Computed values

We ran DFT-LDA on Ba2Zn2PSbO (space group P1) and found that its CBM effective mass is 0.23 m_e.
We ran r2SCAN+D3(BJ) on InGa3S4 (space group Cm) and found that its CBM effective mass is 0.21 m_e.
When orthorhombic SrScAgSeTe₂ (space group Cmcm, #63) is calculated with DFT (PBEsol), the CBM effective mass is 0.56 m_e.
We ran r2SCAN meta-GGA on triclinic Li₄Ga₄S₄Te₃Se (space group P1, #1) and found that its CBM effective mass is 0.37 m_e.
We ran DFT (PBEsol) on tetragonal Al₅As₄Bi (space group I4̄, #82) (remark: doubtful) and found that its CBM effective mass is 0.31 m_e.
We ran r2SCAN meta-GGA on orthorhombic Cs₄HF₂Br (space group Pmmm, #47) and found that its CBM effective mass is 0.60 m_e.
When tetragonal NaLiMnI₄ (space group I4̄, #82) is calculated with vdW-DF-C09 (remark: doubtful), the CBM effective mass is 5.90 m_e.
When rhombohedral InSbGeTe₄ (space group R3m, #160) is calculated with r2SCAN+rVV10 (remark: doubtful: the gap is so narrow that the bands may be inverted), the CBM effective mass is 0.17 m_e.